Simulation summary

Calculations on a surface N atom (bonded to 2 H, and to C of the adsorbate; 0.9 Å above the adsorbate-free surface's top heavy atom) beside reacted CO2 (turned into CH2NO2 (with NH2 from the slab, on Si)) on amorphous Si3N4 bearing 4.3 NH2 groups and 4.3 NH groups per square nanometer (coverage 0.86 per nm²) with r2SCAN+rVV10 (remark: one small patch, and a learned potential made the glass; the surface is metastable, as it has a lower form; other products may be lower) yield a shortest N–H bond length of 1.00 Å, a largest bond length d(N–H) of 1.01 Å and a N(surface)-C(adsorbate) bond distance of 1.35 Å. With rev-vdW-DF2, we obtain for AlCl adsorbed on θ-CuAl2(001) with Al termination a change in zero-point vibrational energy (ZPVE) upon adsorption of 0.03 eV, a net Bader charge of the adsorbate of -0.38 e, an adsorption-induced work function change at a coverage of one adsorbate per 1.46 nm² of 0.21 eV and an ω_max of the adsorbate (harmonic) of 289 1/cm. Calculations on the reaction cyclo[C(CC)CHCHCHCHCH]* + O* → cyclo[C(CC)CCHCHCHCH]* + OH* on Ru(10-15) with r2SCAN+rVV10//rev-vdW-DF2 (remark: the same calculation in rev-vdW-DF2 missed its lab check) yield a ΔE‡ from the separately adsorbed reactants of 1.70 eV. Calculations on a Na atom occupying a Zn lattice site (NaZn) in cubic zinc selenide (with the pure elements as reservoirs) with r2SCAN with HSE06 band edges (remark: not checked against measurements) yield a ΔH_f (E_F = E_VBM + E_g/2) of 0.32 eV and a thermodynamically stable charge state at E_F = E_VBM + E_g/2 of -1 e. Calculations on RP-phase Sr3Ti2O7 co-doped with 1 La and 1 Na at the Sr site per 2 f.u. (lowest arrangement found, stress-free, space group P1) with r2SCAN+rVV10 (remark: not checked against measurements) yield a mean Ti–X distance (X = bonded atom) of 1.942 Å, a length of the shortest bond to any titanium atom of 1.838 Å, an effective coordination number (ECoN) of Ti of 5.8, a largest Ti displacement magnitude u_max from ideal positions of 0.16 Å and a largest O displacement magnitude u_max from ideal positions of 0.24 Å. Calculations on a H atom occupying an O lattice site (HO) in β-gallium(III) oxide (threefold (two tetrahedral Ga neighbors) O site, charge +1, no free-carrier scattering, 1e20 defects/cm³, averaged over directions) with HSE06 (partly with r2SCAN force constants) + T-matrix and Boltzmann transport (remark: the same calculation in r2SCAN missed its lab check on dopants that give free carriers) yield a lattice thermal conductivity κ_L at 300 K in the mass-only approximation for defect scattering of 16.1 W m⁻¹ K⁻¹. With HSE06 + a hydrogenic model with r2SCAN's band mass, we obtain for Te on Sb's site in zinc-blende GaSb (F-43m) (remark: an unsure finite-size correction; spin-orbit coupling matters here, and is left out; this method missed its lab check) a charge-state transition level (+/0) referenced to the VBM of 0.88 eV and a charge-state transition level (+/0) under the CBM of 0.00 eV. With r2SCAN, we obtain for ruthenium aluminide (RuAl) (Pm-3m) (remark: not checked against measurements) a ballistic conductance per cross-sectional area of the bulk crystal for [110] transport at 300 K of 1.36 ×10¹⁵ S/m². With HSE06, we obtain for N on O's site in amorphous In-Zn oxide (In:Zn = 5:1) (at an O site originally bonded to Zn at 1.90 Å, In at 2.09 Å, In at 2.22 Å) (remark: a learned potential made the glass; not checked against measurements, and a related check on crystals missed; a single hole may be bound too weakly; one site in one model) a charge-state transition level (+/0) under the CBM of -0.16 eV, a charge-state transition level (0/−) under the CBM of -0.38 eV, a charge-state transition level (+/0) referenced to the VBM of 2.19 eV and a charge-state transition level (0/−) referenced to the VBM of 2.40 eV. Calculations on an ordered monolayer of the thiol C11H24OS (R-SH → RS* + H*, R = 11-hydroxyundecyl, H* on a surface anion) on clean (0001) facet of α-phase Al2O3 (2.56 molecules per nm², 1 per cell) with rev-vdW-DF2 (remark: this kind of calculation missed its lab check) yield a monolayer thickness (top atom of the uncoated surface to top atom of the molecules, excluding H) of 8.2 Å. With CCSD(T)//ωB97X-D3(BJ), we obtain for dissociative electron capture by gaseous CrO2Cl2 to give CrOCl2⁻ and atomic oxygen (remark: not checked against measurements; a large triples correction) a 0 K thermochemical limit for the reaction of 1.70 eV. With PBEsol, we obtain for cubic dititanium carbide (r2SCAN structure) a Sharvin conductance per unit area through the (001) plane of 0.316 ×10¹⁵ S/m², a Sharvin conductance per unit area through the (110) plane of 0.328 ×10¹⁵ S/m² and a Sharvin conductance per unit area through the (111) plane of 0.343 ×10¹⁵ S/m². With ωB97M-V//PBE0-D3(BJ), we obtain for the gas-phase reaction AlH2(tBu) → AlH3 + Me2C=CH2 (remark: not checked against measurements) a ΔH_298K for the reaction of 86.2 kJ/mol, a ΔG_r at 298 K and 1 bar of 46 kJ/mol, a ΔG_r at 500 K and 1 bar of 17 kJ/mol and a ΔG_r at 700 K and 1 bar of -11 kJ/mol. With r2SCAN, we obtain for the coherent twin boundary on (111) in zinc telluride (ZnTe) (F-43m) (a rotation twin, under 3% tensile strain along the plane's normal, counting the work against that constant stress, repeated every 36 Å) (remark: not checked against measurements; a shift away from the gap comes only from the repetition) a calculated band-gap shrinkage of 0.000 eV, a valence band maximum relative to that of the perfect crystal of 0.004 eV and a CBM shift relative to the perfect crystal of 0.004 eV. Calculations on the recoil ejection of CH3 from the surface of amorphous SiO2 with 2.1 OSiMe3 and 2.1 OH per nm² (kick along the outward normal to the group CH3 as a whole, which has 1 C-Si bond to the surface and whose C lies 0.92 Å below the highest atom, 1.45 nm² cell at 0 K) with PBEsol on r2SCAN geometries (remark: not checked against measurements; a learned potential made the glass) yield an energy required to fully detach neutral CH3 without re-optimisation of either fragment of 4.60 eV. Calculations on the aqueous cleavage of the Si-Si bond of SiH2(OH)-SiH2CH3 (a cluster model of carbon-doped silicon) by OH⁻ (3 further explicit waters, etchant at 1 mol/L, an alternative to the lowest path found, associative path) with r2SCAN-D4/SMD//B3LYP-D4 (remark: this method missed its lab check) yield a ΔG‡(25 °C, largest rise from reactants or any earlier minimum) of 67.5 kJ/mol. Calculations on Pd2As (P-62m) (r2SCAN structure) with r2SCAN with spin–orbit coupling + Boltzmann transport with a constant mean free path (remark: the same calculation in r2SCAN missed its lab check) yield an effective carrier density derived from the magnitude of the averaged Hall coefficient at 295 K of 18.7 ×10²² cm⁻³ and a Hall mobility at 295 K divided by the mean free path in nm of 0.223 cm²/(V s). With PBEsol on r2SCAN+rVV10 geometries, we obtain for a freestanding ZrO2 membrane with (111) faces and 5 cation layers, derived from the polar oIII polymorph (Pca2_1) (polar axis c, with 5 H2O taken up on each face per 46 Å² cell) (remark: not checked against measurements; some molecules are loosely bound and turn easily; sensitive to the arrangement of H) a vacuum level of the positively polarized surface relative to the negatively polarized surface of -1.88 eV. Calculations on the etch step HCl(g) → Cl (on 2 Ni) + H (on 1 Si) (HCl breaking its H-Cl bond) on bare NiSi(010), in the setting Pnma, whose b is the shortest axis (1.13 nm² cell) with RPBE//r2SCAN+rVV10 (remark: not checked against measurements; the surface is metastable, as it has a lower form) yield a reactant adsorption energy before reaction (negative means binding) of 0.09 eV and a product energy with respect to the separated reactants of -0.90 eV. With r2SCAN+rVV10//rev-vdW-DF2, we obtain for an adlayer of CO on the Si-terminated (110) surface of Mo3Si (1.35 nm² cell) (remark: not checked against measurements; lies above a mixture of thinner and denser layers in rev-vdW-DF2) a mean adsorption energy (per adsorbate, negative for favorable adsorption) at a surface density of 6.7 nm⁻² of -1.57 eV, a mean adsorption energy (per adsorbate, negative for favorable adsorption) at a surface density of 7.4 nm⁻² of -1.46 eV and a mean adsorption energy (per adsorbate, negative for favorable adsorption) at a surface density of 8.9 nm⁻² of -1.32 eV. Calculations on the reaction Mo(CO)6 → Mo(CO)5* + CO* at a full inhibitor layer of butanoic acid (bound by nPrCOOH → C4H7O* + O* + ½ H2; 3.9 per nm²) on Mo (110), bare (1.54 nm² cell) with optB88-vdW//r2SCAN+rVV10 (remark: not checked against measurements; an unconfirmed saddle; the inhibitors move aside, over an unknown barrier) yield a transition-state level, with the zero of energy at the separated reactants of 1.31 eV, a transition-state energy relative to the adsorbed state of 1.93 eV and a ΔE_TS = E_TS(with inhibitor) − E_TS(without inhibitor), best site on each surface of 5.62 eV. With ωB97M-V//ωB97X-D3(BJ), we obtain for the protolytic elimination of CH4 from AlH(CH3)2 + N2H4 to form AlH(NH2NH)(CH3) in the gas phase (remark: this method missed its lab check on activation energies) a 298 K activation enthalpy for the singlet channel measured from the separated-reactant asymptote of 16.2 kJ/mol. Calculations on an O atom (bonded to 2 Ga and 1 Zn; 2.95 Å from the defect) at an O vacancy holding two H (charge +2; as one H on metal and a hydroxyl; the missing O was bonded to 2 Ga and 2 Zn; nearest metals Ga at 1.8 Å, Zn at 2.6 Å, Zn at 2.9 Å, Ga at 3.0 Å and Zn at 3.1 Å) in amorphous Ga-Zn-O with Ga:Zn = 1:1 with r2SCAN (remark: such values missed their lab check; a learned potential made the glass) yield a C_Q (e²qQ/h) of ¹⁷O of 5.38 MHz and an EFG asymmetry parameter η of 0.65. With RPBE, we obtain for the Σ3 (111)[1-10] symmetric tilt grain boundary in bcc Nb (remark: not checked against measurements; a lower structure of the clean boundary exists) a work of separation per unit area of 3.11 J m-2.